{"compound": "hafnium germanate", "space_group": "I4_1/a", "method": "r²SCAN", "dE_g/dP [meV/GPa]": 24.4, "calculated volumetric deformation potential of the energy gap [eV]": -5.74, "calculated hydrostatic deformation potential of the lowest direct gap (dE/d ln V) [eV]": -5.36, "bulk modulus [GPa]": 236, "measured": "bulk modulus = 242 GPa"}